{"compound": "PbGa2Te4", "space_group": "Cccm", "system": "(010) surface", "method": "r2SCAN+rVV10", "E_surf [J m⁻²]": 0.28}
{"compound": "Sc2Zr2O7(211) surface", "space_group": "Fd-3m", "method": "r²SCAN", "remark": "perhaps lowered by a distortion", "E_surf [J m⁻²]": 0.94}
{"compound": "TaCo3(10-11) surface", "space_group": "R-3m", "method": "r²SCAN", "E_surf [J m⁻²]": 2.71}
{"compound": "Sc2AlB6(231) surface", "space_group": "Pbam", "method": "r²SCAN", "E_surf [J m⁻²]": 2.33}
{"compound": "chalcopyrite copper gallium diselenide(111) surface", "method": "r²SCAN", "remark": "may be polar", "E_surf [J m⁻²]": 0.59}
{"compound": "Mn2Fe5Al(10-11) surface", "space_group": "R-3m", "method": "r²SCAN", "E_surf [J m⁻²]": 2.08}
{"compound": "rhombohedral tricalcium silicate(10-14) surface", "method": "r²SCAN", "remark": "perhaps lowered by a distortion", "E_surf [J m⁻²]": 1.63}
{"compound": "MgCdSn2As4(211) surface", "space_group": "I-4", "method": "r2SCAN+rVV10", "E_surf [J m⁻²]": 0.76}
{"compound": "Hf4In5Al(120) surface", "space_group": "P4/m", "method": "r²SCAN", "E_surf [J m⁻²]": 1.35}
{"compound": "TaI2Br2(031) surface", "space_group": "Immm", "method": "r2SCAN+rVV10", "E_surf [J m⁻²]": 0.15}
{"compound": "Ni3Sn2(302) surface", "space_group": "Pnma", "system": "spin-paired calculation", "method": "r²SCAN", "E_surf [J m⁻²]": 1.41}
{"compound": "SnV6O12(11-20) surface", "space_group": "R-3", "method": "r²SCAN", "remark": "perhaps lowered by a distortion", "E_surf [J m⁻²]": 0.95}
{"compound": "MnCoGa(01-12) surface", "space_group": "P-3m1", "method": "r²SCAN", "E_surf [J m⁻²]": 1.59}
{"compound": "BiNiTe", "space_group": "Pmn21", "system": "(010) surface, no spin", "method": "r2SCAN+rVV10", "E_surf [J m⁻²]": 0.52}
{"compound": "KAgSn3", "space_group": "I4mm", "system": "(101) surface", "method": "r²SCAN", "E_surf [J m⁻²]": 0.43}
{"compound": "La4SnBi2(312) surface", "space_group": "I-42d", "method": "r2SCAN+rVV10", "E_surf [J m⁻²]": 0.97}